Relaxed structures from a DFT study of B on Si's site next to F on O's site in HfSiO4 (I41/amd)

They can include metastable forms, forms that only their symmetry keeps from distorting, and reference structures, such as a clean host or a free molecule. Many lattices were held, and may come from another functional. Learned potentials proposed many of the starting structures, and made any amorphous part.

A supercell with the defect (1 B, 1 F, 30 Hf, 119 O and 29 Si atoms, charge +1, net moment 1 μB), relaxed in HSE06:
180
Lattice="9.8718 3.2906 8.9562 3.2906 -9.8718 -8.9562 -3.2906 9.8718 -8.9562" pbc="T T T"
O 0.006 0.431 -16.754
Si 0.008 1.646 -15.675
O 1.226 -1.648 -15.26
O 1.221 1.645 -14.594
Hf 3.295 1.647 -14.179
O 3.309 -0.438 -13.776
O -0.005 3.718 -13.102
Si 3.313 -1.649 -12.695
Hf 0.005 1.643 -12.687
O 2.082 -4.939 -12.281
O 2.083 1.636 -12.277
O 4.512 1.649 -12.269
O 4.563 -1.668 -11.654
O 2.11 -1.641 -11.6
Si 3.297 -4.935 -11.201
Si 3.293 1.639 -11.194
Hf -0.005 4.929 -11.2
O 0.003 0.429 -10.783
O 6.582 0.459 -10.753
O -0.004 2.856 -10.785
O 6.582 2.883 -10.78
O 3.299 -6.147 -10.12
O 3.295 -3.718 -10.125
O 3.309 0.42 -10.117
O 3.287 2.851 -10.112
Hf 3.292 -8.228 -9.701
Hf 3.28 -1.651 -9.694
Si -0.002 1.643 -9.702
Si 6.582 1.68 -9.684
Hf 3.288 4.925 -9.712
O 1.213 -1.649 -9.286
O 5.373 -1.64 -9.296
O -1.214 4.932 -9.29
O 1.214 4.929 -9.295
O 5.365 4.941 -9.289
O 5.371 -4.902 -8.653
O 1.212 1.639 -8.621
O 5.366 1.669 -8.61
O 7.797 1.67 -8.61
O -1.208 8.215 -8.611
Hf 3.294 -4.939 -8.219
Si 6.58 -1.638 -8.2
Hf 3.289 1.636 -8.209
Si 0.004 4.932 -8.211
Si 6.58 4.942 -8.208
O 3.297 -7.012 -7.802
O 3.29 -2.862 -7.803
O 3.29 -0.44 -7.799
O 3.289 3.711 -7.796
O 3.29 6.141 -7.806
O 6.58 -2.854 -7.129
O 6.58 -0.422 -7.129
O 0.004 3.719 -7.128
O 6.579 3.73 -7.122
O 0.009 6.145 -7.127
O 6.575 6.154 -7.125
Hf 6.578 -4.933 -6.731
Si 3.288 -1.653 -6.715
Hf -0.003 1.639 -6.717
Hf 6.585 1.651 -6.707
Si 3.291 4.926 -6.727
Hf 0.002 8.219 -6.7
O 2.07 -4.94 -6.307
O 4.5 -4.939 -6.317
O 2.075 1.629 -6.303
O 4.505 1.63 -6.3
O 8.667 1.645 -6.301
O 2.141 8.145 -6.248
O 4.444 8.144 -6.248
O 2.073 -1.656 -5.637
O 4.502 -1.652 -5.636
O 8.656 -1.64 -5.637
O 2.087 4.934 -5.628
O 4.496 4.935 -5.627
O 8.664 4.935 -5.638
B 3.292 7.911 -5.589
Si 3.289 -4.942 -5.23
Hf 6.58 -1.645 -5.223
Si 3.289 1.609 -5.228
Si 9.882 1.646 -5.223
Hf -0.013 4.927 -5.23
Hf 6.597 4.932 -5.228
O 6.583 -6.15 -4.819
O 6.579 -3.724 -4.819
O -0.006 0.429 -4.81
O 6.585 0.432 -4.809
O 0.007 2.857 -4.811
O 6.577 2.859 -4.809
O 0 7.006 -4.816
O 6.584 7.007 -4.814
O 3.292 7.121 -4.391
O 3.285 -3.732 -4.144
O 9.867 -3.706 -4.146
O 3.288 0.413 -4.133
O 9.886 0.435 -4.138
O 3.29 2.829 -4.143
O 9.884 2.859 -4.141
F 3.292 9.52 -4.05
Si 6.579 -4.937 -3.737
Hf 3.288 -1.662 -3.729
Hf 9.871 -1.635 -3.73
Si 0.001 1.643 -3.729
Si 6.583 1.644 -3.727
Hf 3.292 4.831 -3.749
Si 6.56 8.223 -3.738
O 1.211 -1.657 -3.318
O 5.365 -1.65 -3.323
O 7.796 -1.643 -3.323
O 1.225 4.945 -3.33
O 5.358 4.944 -3.328
O 7.791 4.93 -3.324
O 5.364 -4.941 -2.655
O 7.792 -4.935 -2.652
O 5.312 8.205 -2.696
O 1.217 1.642 -2.649
O 5.367 1.644 -2.649
O 7.799 1.647 -2.648
O 7.765 8.231 -2.645
Hf 9.87 -4.908 -2.234
Si 6.581 -1.647 -2.248
Hf 3.292 1.618 -2.221
Hf 9.879 1.649 -2.24
Si 6.577 4.937 -2.243
Hf 3.291 8.292 -2.184
O 3.291 6.168 -1.916
O 3.297 -2.869 -1.819
O 9.865 -2.847 -1.82
O 3.297 -0.445 -1.815
O 9.87 -0.425 -1.82
O 3.291 3.729 -1.843
O 6.582 -2.859 -1.163
O 6.58 -0.436 -1.161
O 6.574 3.723 -1.16
O 6.577 6.154 -1.167
O 6.565 10.295 -1.16
Si 3.291 4.972 -0.784
Si 3.295 -1.658 -0.735
Si 9.871 -1.635 -0.736
Hf 6.585 1.647 -0.744
Hf 6.591 8.222 -0.738
O 11.085 -4.926 -0.331
O 2.083 1.638 -0.334
O 4.508 1.638 -0.335
O 8.658 1.643 -0.335
O 4.497 8.234 -0.339
O 11.085 -1.642 0.342
O 8.654 4.932 0.334
O 4.501 4.967 0.304
O 4.509 -1.651 0.356
O 8.657 -1.64 0.355
Hf 6.583 -1.651 0.706
Si 3.296 1.641 0.75
Si 9.867 1.64 0.75
Hf 6.577 4.929 0.741
Hf 6.584 11.518 0.749
O 6.583 0.405 1.17
O 6.578 2.842 1.163
O 6.578 7.013 1.153
O 6.581 9.438 1.155
O 3.309 0.426 1.832
O 9.856 0.424 1.83
O 3.295 2.862 1.82
O 9.867 2.852 1.832
Si 6.581 1.623 2.248
Si 6.578 8.226 2.238
Hf 9.875 -1.649 2.256
O 5.364 4.941 2.639
O 7.792 4.944 2.649
O 5.373 1.638 3.337
O 7.789 1.638 3.338
O 7.793 8.226 3.317
Hf 9.869 1.645 3.735
Si 6.575 4.958 3.723
O 9.855 -0.438 4.136
O 6.576 3.748 4.811
Hf 6.582 1.718 5.237
O 8.652 1.65 5.645
O 8.657 4.939 6.308
Si 9.871 1.642 6.721
O 9.879 2.855 7.803
